DFT results

With WC, we obtain for a 2D form of ScSbSeTe2 a calculated min. direct gap of 1.146 eV.

With r2SCAN+D3(BJ), we obtain for a 2D form of SnS2 (two monolayers in the same orientation, sulfur above tin) a calculated min. direct gap of 1.994 eV.

Calculations on a 2D form of InS with HSE06 yield a calculated min. direct gap of 2.855 eV.

Calculations on a 2D form of Bi2SeTe2 (two monolayers in the same orientation, tellurium above tellurium) with MS2 yield a calculated min. direct gap of 0.609 eV.

Calculations on a 2D form of ordered AlTe0.5Se0.5 with r2SCAN+D3(BJ) yield a calculated min. direct gap of 2.506 eV.

Calculations on a sheet of Bi2SSe2 with PBE+D4 yield a calculated min. direct gap of 1.285 eV.

Calculations on a 2D form of GeBi2Te4 (two monolayers in the same orientation, tellurium above bismuth) with GLLB-SC yield a calculated min. direct gap of 1.273 eV.

With PBE+D3(BJ), we obtain for a 2D form of ZrAsBr (two monolayers stacked with a 180° twist, arsenic above arsenic) a calculated min. direct gap of 0.964 eV.

Calculations on a sheet of MoSeTe (two layers, turned 180°, Se over Mo) with HSE06 yield a calculated min. direct gap of 1.293 eV.

With HSE06, we obtain for a sheet of WSTe a calculated min. direct gap of 2.099 eV.

Calculations on a 2D form of GaS (double layer, interlayer rotation 180°, S at the Ga top site) with PBE+D3(BJ) yield a calculated min. direct gap of 2.179 eV.

Calculations on a 2D form of BiSbSe3 (2L, θ = 180°, Se aligned over a deeper Se atom) with LDA yield a calculated min. direct gap of 0.453 eV.

With PBEsol+D3, we obtain for a 2D form of SnZnTe2 (two monolayers stacked with a 180° twist, tellurium above tellurium) a calculated min. direct gap of 0.684 eV.

Calculations on a 2D form of InTe (untwisted bilayer, Te facing a hollow of the other layer) with HSE03 yield a calculated min. direct gap of 1.495 eV.

With HSE06, we obtain for a 2D form of MoS2 (two monolayers stacked with a 180° twist, sulfur over hollow sites) a calculated min. direct gap of 2.382 eV.

With HSE06@PBE, we obtain for a 2D form of Sb2SeTe2 (two monolayers in the same orientation, selenium above tellurium) a calculated min. direct gap of 0.741 eV.